DFT results

Formula  Symmetry  Functional  Volume [Å^3/atom]
Rb2NbVBr6  P-3m1  r2SCAN+rVV10  29.7
SnMnSr₂O₆  R3̄  r²SCAN  12.1